DFT results

trigonal VSnGe (P3212, trigonal) | r²SCAN | Poisson's ratio (Hill): 0.231 | longitudinal sound velocity vl (polycrystalline): 5.173 km s⁻¹ | transverse sound velocity vt of the polycrystalline aggregate: 3.058 km s⁻¹ | elastic-constant Debye temperature TD: 390.9 K
monoclinic SrCa3O12 (C2, monoclinic) | MACE-MPA-0 (machine-learned potential) | incompressibility: 72 GPa